| compound | space group | system | theory | remark | result |
|---|---|---|---|---|---|
| O dangling bond (backed by one Si) near the interface of SiO2 on Si0.5Ge0.5(001) strained to Si | - | 5.5 Å into the amorphous SiO2 from interface 1, Fermi level at the VBM of Si0.5Ge0.5, against H2 molecules | HISS | one site in one model; not checked against measurements | E^f (q = -1), H-passivated site as reference 2.78 eV |
| gaseous SeH(NH2) | - | name: amidohydridoselenium | ωB97X-D3(BJ) | - | zero-point energy 0.934 eV; lowest vibrational frequency in the harmonic approximation 461 cm-1; maximum harmonic wavenumber ν̃_max 3660 cm-1 |
| gas-phase reaction Si(tBu)(OMe)3 → Si(OMe)3 + tBu | - | - | a collision-limit estimate on CCSD(T)//PBE0-D3(BJ) | not checked against measurements | log10 of the upper limit to the high-pressure-limit rate constant (s⁻¹) at 200 °C -20.2; log10 of the upper limit to the high-pressure-limit rate constant (s⁻¹) at 300 °C -13.1; log10 of the upper limit to the high-pressure-limit rate constant (s⁻¹) at 400 °C -8.2 |
| AlEt3 adsorbed on bare Cu2O(111) | - | associative (non-dissociative) adsorption at 0.81 nm⁻² | ωB97M-V//r2SCAN+rVV10 | not checked against measurements; distant slab atoms move, so it may depend on the cell's size; counts from the monomer, though the vapour can be largely dimers; the surface is metastable, as it has a lower form; at best metastable, as a reacted form is lower in r2SCAN+rVV10 | adsorbate binding energy E_b (more negative = stronger binding) -3.30 eV |
| B–La pair (neutral atoms, isolated) | - | energies in the center-of-mass system, collision at zero impact parameter, lowest state found | scalar-relativistic PBE0 | not checked against measurements | classical turning point at 1 eV 1.587 Å; classical turning point at 3 eV 1.502 Å; classical turning point at 10 eV 1.329 Å; classical turning point at 30 eV 1.124 Å; classical turning point at 100 eV 0.865 Å; classical turning point at 300 eV 0.627 Å |
| clean Ru(0001) | - | Cl atom (bonded to 3 Ru of the surface) of reacted HCl (split into Cl (on Ru) and H (on Ru)), 0.99 nm⁻² coverage | RPBE ΔSCF on r2SCAN+rVV10 geometries | not checked against measurements; other products may be lower | ΔBE(Cl 2p3/2) vs. Cl bonded to H in HCl(g) (adsorbate-free surface work function Φ added) -3.59 eV |
| WO3 | P21/c | P on W's site | HSE06 | - | nearest-neighbour P–O distance, charge state +3 1.50 Å; Δr(P) from the lattice site, q = +3 0.76 Å; nearest-neighbour P–O distance, charge state +2 1.47 Å; Δr(P) from the lattice site, q = +2 0.75 Å; nearest-neighbour P–O distance, charge state +1 1.49 Å; Δr(P) from the lattice site, q = +1 0.63 Å |
| CdCaGe | P-62m | structure optimized with r2SCAN | HSE06 | its Fermi surface is small, so slight doping could change this greatly; this method found a gap on its coarse mesh, which may be false | ⟨v_F⟩ 5.21 ×10⁵ m/s |
| baddeleyite-type HfO2 | - | Hf-site As, q = -1, defect density 1×10²⁰ cm⁻³, without phonon-carrier scattering | PBEsol (partly with r2SCAN force constants) + T-matrix and Boltzmann transport | the same calculation in r2SCAN missed its lab check on dopants that give free carriers; the host's anharmonic force constants fit less well than usual | average mass-only phonon-defect scattering rate at 1.5 THz 0.39 ns⁻¹; average mass-only phonon-defect scattering rate at 2 THz 1.3 ns⁻¹; average mass-only phonon-defect scattering rate at 3 THz 7.9 ns⁻¹; average mass-only phonon-defect scattering rate at 4 THz 30 ns⁻¹; average mass-only phonon-defect scattering rate at 6 THz 45 ns⁻¹; average mass-only phonon-defect scattering rate at 8 THz 50 ns⁻¹ |
| interstitial H near the interface of amorphous Al2O3 on amorphous InGa3Zn2O8 | - | 5.5 Å into the amorphous InGa3Zn2O8 from interface 2, bonded to 1 O at charge +1, bonded to 2 Ga at charge -1 | HSE06 | one site in one model | total spin magnetic moment (q = -1) 0.00 μB; distance from the H atom to its nearest bonded neighbor, Ga, in the -1 charge state 1.767 Å; q_IAO(H), charge state -1 -0.22 e |
| Y–In pair (neutral atoms, isolated) | - | lowest electronic state found, relative to the separated-atom limit | scalar-relativistic CCSD(T) | not checked against measurements | E_int at R = 0.4 Å 5361.9 eV; E_int at R = 0.45 Å 3795.7 eV; E_int at R = 0.5 Å 2780.4 eV; E_int at R = 0.6 Å 1602.7 eV; E_int at R = 0.7 Å 962.6 eV; E_int at R = 0.8 Å 576.5 eV |
| amorphous Al2O3 with 7.2 OH per nm² | - | MoCl5 adsorbed on a full inhibitor layer of butanoic acid (bound by nPrCOOH + OH* → C4H7O2* + H2O; 4.5 per nm²), less one molecule per cell,, 1.11 nm² cell | transition-state theory on rev-vdW-DF2//r2SCAN+rVV10 | not checked against measurements; one patch of a glass that a learned potential made; the reference layer relaxed to a lower form; the slab has a lower form; with estimated vibrations | Arrhenius activation energy for molecular desorption (400 °C) 1.20 eV; decadic logarithm of the molecular desorption rate constant in s⁻¹ at 250 °C 5.6; decadic logarithm of the molecular desorption rate constant in s⁻¹ at 400 °C 8.2; decadic logarithm of the molecular desorption rate constant in s⁻¹ at 550 °C 9.8 |